Computed values

MgMo<sub>2</sub>Si<sub>2</sub> (P4/mbm), neutral Mg<sub>Mo</sub>, 30 atoms per supercell / HSE / density of states within about 0.4 eV of the Fermi level: 0.140 states/eV per atom
K2VBr6 (Fm-3m), (111) surface, 17.6 Å film / DFT-LDA / density of states within about 0.2 eV of the Fermi level: 0.740 states/eV per atom / spin polarisation near the Fermi level: 100 % / largest spin moment on one atom: 1.032 μB
ordered PbS<sub>0.75</sub>Te<sub>0.25</sub> (Amm2), neutral Pb<sub>Te</sub>, 32 atoms per supercell / HSE (remark: doubtful: the moment doesn't fit the electron count, so bands are partly filled on this k-mesh) / computed gap between filled and empty levels: 0.000 eV / net spin moment of the cell: 1.25 μB / largest spin moment on one atom: 0.338 μB
LiSb3O8 (P21/c), neutral O vacancy (site 1 of 4), 48-atom cell / HSE / computed widest gap near the Fermi level: 2.515 eV / computed gap between filled and empty levels: 2.515 eV
LaHf<sub>2</sub>Ir<sub>2</sub>(100) (I4/mmm), 8.9 Å thin film / r2SCAN+SOC / surface energy: 1.77 J/m2
LaYGa<sub>2</sub>Al<sub>2</sub> (P-3m1) / PET-MAD-S 1.6 (machine-learned potential) (remark: without LO-TO splitting) / highest zone-center phonon: 323 cm-1
Tl<sub>2</sub>HgGeTe<sub>4</sub>(100) (I-42m), 4.2 Å thin film / HSE / mean distance to the nearest neighbour: 2.878 Å / distance between the film's outermost nuclei: 2.865 Å / shortest distance between two atoms: 2.607 Å
IrO2 (Pa-3) / MS2 / density of states within about 0.4 eV of the Fermi level: 0.627 states/eV per atom